Simulation summary

Compound & Method & Remark & Result \\
\hline
67.5GeO$_2$-32.5Ta$_2$O$_5$ glass (mol%) & r²SCAN+rVV10 & a learned potential made the glass & mass density 5.777 g/cm³; modulus of elasticity in tension 76.8 GPa; mean coordination of the cations 4.89; bond length averaged over all bonds 1.865 Å; formation energy per atom (E$_{form}$) -2.39 eV per atom \\
amorphous Hf65Zr22Al7Sc6 oxide & r²SCAN+rVV10 & a learned potential made the glass & mass density 8.037 g/cm³; modulus of elasticity in tension 146 GPa; mean coordination of the cations 6.35; bond length averaged over all bonds 2.101 Å; formation energy per atom (E$_{form}$) -3.68 eV per atom \\
55.6HfO$_2$-33.3SiO$_2$-11.1La$_2$O$_3$ glass (mol%) & r²SCAN+rVV10 & a learned potential made the glass & mass density 6.707 g/cm³; modulus of elasticity in tension 108 GPa; mean coordination of the cations 5.79; bond length averaged over all bonds 2.118 Å; formation energy per atom (E$_{form}$) -3.52 eV per atom \\
La$_{0.51}$Al$_{0.49}$O$_{1.225}$N$_{0.183}$ glass & r²SCAN+rVV10 & a learned potential made the glass & mass density 5.042 g/cm³; modulus of elasticity in tension 95.5 GPa; mean coordination of the cations 5.47; bond length averaged over all bonds 2.244 Å; formation energy per atom (E$_{form}$) -3.22 eV per atom \\
amorphous Fe74B16W10 & r²SCAN & a learned potential made the glass & mass density 9.047 g/cm³; mean coordination 12.4; bond length averaged over all bonds 2.534 Å; formation energy per atom (E$_{form}$) 0.125 eV per atom \\
Si$_{19}$Te$_{81}$ glass & r²SCAN+rVV10 & a learned potential made the glass & mass density 4.989 g/cm³; modulus of elasticity in tension 17.2 GPa; mean coordination 2.46; bond length averaged over all bonds 2.646 Å; formation energy per atom (E$_{form}$) 0.0592 eV per atom \\
Al$_{0.47}$Zr$_{0.26}$Hf$_{0.22}$Y$_{0.05}$O$_{0.764}$N$_{0.651}$ glass & r²SCAN+rVV10 & a learned potential made the glass & mass density 5.648 g/cm³; modulus of elasticity in tension 159 GPa; mean coordination of the cations 5.07; bond length averaged over all bonds 2.040 Å; formation energy per atom (E$_{form}$) -2.52 eV per atom \\
35.3Al$_2$O$_3$-56.1HfO$_2$-8.6La$_2$O$_3$ glass (mol%) & r²SCAN+rVV10 & a learned potential made the glass & mass density 6.431 g/cm³; modulus of elasticity in tension 144 GPa; mean coordination of the cations 5.60; bond length averaged over all bonds 2.054 Å; formation energy per atom (E$_{form}$) -3.52 eV per atom \\